DFT results

At the HSE06 with spin–orbit coupling level, CaAu2GeSe4 in #23 shows a Seebeck coefficient S of the undoped material at 900 K of -153 μV K⁻¹.
According to r²SCAN+rVV10, Ba2TeF2 in #139 (at 600 K) has a phonon frequency below which 50% of the heat is carried for a grain size of 100 nm of 59 cm⁻¹ and a phonon frequency below which 90% of the heat is carried for a grain size of 100 nm of 125 cm⁻¹.
At the r²SCAN+rVV10 level, Sr3SnSe4 in #25 shows an avg. on-site spring constant k of Sr of 78 N/m, an avg. on-site spring constant k of Sn of 52 N/m and an avg. on-site spring constant k of Se of 70 N/m.
According to HSE06 with spin–orbit coupling, free carriers (electrons) in CsYbBr3 in #221 has a maximum S²σ/τ at 600 K for abs(S) ≥ 100 μV/K of 6.7 ×10¹⁰ W/(m K² s) and a maximum S²σ/τ at 900 K for abs(S) ≥ 100 μV/K of 15 ×10¹⁰ W/(m K² s).
At the DFT (r2SCAN) level, NaP in #19 shows an elastic stiffness C44 of 10.4 GPa, an elastic stiffness C55 of 24.6 GPa and an elastic stiffness C66 of 8.7 GPa.
According to HSE06 with spin–orbit coupling, free carriers (electrons) in Ag2SnTe3 in #36 has a maximum S²σ/τ at 300 K for abs(S) ≥ 100 μV/K of 0.96 ×10¹⁰ W/(m K² s).
According to r²SCAN+U, Ba4Mn3ZrO12 in #166 has a heat of formation of -2.8 eV per atom.
At the DFT (r2SCAN) level, Ba3HfZr2O9 in #164 (at 300 K) shows a κL along a in a single 100 nm grain of 4.0 W m⁻¹ K⁻¹, a κL along b in a single 100 nm grain of 4.0 W m⁻¹ K⁻¹ and a lattice thermal conductivity κL of an individual 100 nm crystallite along the c axis of 3.8 W m⁻¹ K⁻¹.